Simulation summary

Al₅Cu₄Rh (No. 12) | SCAN+rVV10 (remark: doubtful: it includes the strain energy of another functional's geometry) | formation energy from the elements -0.47 eV per atom